## C12H4F4Cl2O2 in P-1
GAM results
remark: doubtful: it includes the strain energy of another functional's geometry
E_f: -0.48 eV per atom

## Ir8Ni3 in C2/m
PET-MAD-S 1.6 (machine-learned potential) results
atomic volume: 13.3 Å³/atom

## ScHf2Fe9 in R-3m, -1.5% [0001] uniaxial strain
vdW-DF2 results
calculated energy gap: 0.00 eV

## NiCu5 in Cmmm, 5 GPa
PBEsol results
atomic volume: 10.8 Å³/atom

## C2H8ClNOGe in P-1, 3 GPa
HSE06+D3 results
calculated energy gap: 5.41 eV

## ZrSe3 in Cmcm, 2 GPa
r2SCAN+D3(BJ) results
lattice parameter a: 5.348 Å
b: 18.60 Å
lattice constant c: 3.728 Å
ρ_calc: 5.878 g/cc
nearest-neighbor distance averaged over all atoms: 2.538 Å
shortest bond length from Zr to its first coordination sphere: 2.722 Å

## C2CdN2 in P42/mnm
HSE06+D3 results
calculated energy gap: 5.50 eV

## Al6Te7Se in Pm, at 2 GPa
r2SCAN+D3(BJ) results
remark: doubtful: the average over energy may be far from the value at the Fermi level itself, and can even change the other way
DOS near EF (about ±0.4 eV): 0.187 states/eV per atom

## Sn3SiO8 in C222
HSE06 results
electron effective mass: 0.29 m0

## CeFe2Ga3 in P6/mmm
PBEsol results
remark: doubtful
ρ_calc: 8.134 g/cc
nearest-neighbor distance averaged over all atoms: 2.592 Å
lattice parameter a: 5.195 Å
lattice constant c: 4.026 Å
Ga-site bond length averaged over the 8 nearest neighbours: 2.554 Å

## Mg4Zr4NiPd7 in Cm
r²SCAN results
atomic volume: 17.6 Å³/atom

## C4H6N2Te2Ge in Pmmn
r2SCAN+D3(BJ) results
electron effective mass: 1.17 m0

## PtTe2 in P63mc
LDA results
DOS near EF (about ±0.2 eV): 0.374 states/eV per atom

## BaTl2MoWO8 in R3m
HSE06 results
E_f: -2.07 eV per atom

## ordered Sr0.25Ca0.75O3 in C2
optB88-vdW results
remark: doubtful: it includes the strain energy of another functional's geometry
E_f: -1.91 eV per atom

## ordered Zr0.75Hf0.25Sb0.5As0.5 in P-6m2
SevenNet-0 (machine-learned potential) results
E_f: -0.91 eV per atom